Simulation summary

formula	space group	method	elastic constant C11 [GPa]	elastic constant C12 [GPa]	elastic constant C13 [GPa]	elastic constant C22 [GPa]	elastic constant C23 [GPa]	elastic constant C33 [GPa]
Ba6Se5	C2/m	r2SCAN+rVV10	56.0	16.7	23.2	55.9	23.4	50.0